{"formula": "cubic YGaF6", "sg": "Fm-3m, cubic", "case": "ε_biax = -1% in the (001) plane", "xc": "DFT-PBEsol", "remark": "without LO-TO splitting", "maximum zone-center phonon frequency (no LO-TO splitting) [1/cm]": 659}
{"formula": "tetragonal Re2CoZn", "sg": "P4mm, tetragonal", "xc": "PBEsol+DMFT", "calculated band-gap energy [eV]": 0.0}
{"formula": "tetragonal BeZn4Te5", "sg": "I-4m2, tetragonal", "xc": "hybrid DFT (HSE06)", "calculated minimum direct band gap [eV]": 2.578}
{"formula": "rhombohedral MgVI4", "sg": "R-3m, rhombohedral", "xc": "PET-OMat-S+D3(BJ) (machine-learned potential)", "remark": "without LO-TO splitting", "maximum zone-center phonon frequency (no LO-TO splitting) [1/cm]": 288}
{"formula": "In2GaP2Bi", "sg": "Cm", "xc": "DFT (r2SCAN)", "mean atomic volume [Å³/atom]": 27}
{"formula": "monoclinic Ca4PCl5", "sg": "C2/m, monoclinic", "xc": "DFT (r2SCAN)", "remark": "without LO-TO splitting", "maximum zone-center phonon frequency (no LO-TO splitting) [1/cm]": 298}
{"formula": "tetragonal VIrGa", "sg": "I4mm, tetragonal", "xc": "DFT-PBEsol", "remark": "without LO-TO splitting", "maximum zone-center phonon frequency (no LO-TO splitting) [1/cm]": 308}
{"formula": "AcScTeO6", "sg": "P312", "xc": "PBEsol+D3(BJ)", "Debye temperature from elastic constants [K]": 392.3}
{"formula": "monoclinic Cs2Cd2SSe2", "sg": "C2/m, monoclinic", "case": "ε_biax = -1% in the (100) plane", "xc": "GW (G₀W₀@r2SCAN)", "calculated band-gap energy [eV]": 2.7}
{"formula": "cubic Mg2Cu6C", "sg": "Fm-3m, cubic", "xc": "HSE12", "calculated band-gap energy [eV]": 0.0}
{"formula": "tetragonal La6CuAuGa4", "sg": "I4/mmm, tetragonal", "xc": "PET-OMat-S (machine-learned potential)", "mean atomic volume [Å³/atom]": 27}
{"formula": "hexagonal Y3IrZn2Al3", "sg": "P-62m, hexagonal", "xc": "DFT (LDA)", "remark": "doubtful: it includes the strain energy of another functional's geometry", "formation energy per atom [eV atom⁻¹]": -0.6}